First-principles data

compound	symmetry	functional	d ln M/d ln V	bulk modulus of elasticity [GPa]
Fe3Pd	Fm-3m	r²SCAN	0.35	179
TaCoRuRh	Pmmm	r²SCAN	2.42	247
AlCuCoZr	F-43m, #216	r²SCAN	1.20	140
Sc3Co2In4	P-6	r²SCAN	1.88	88.4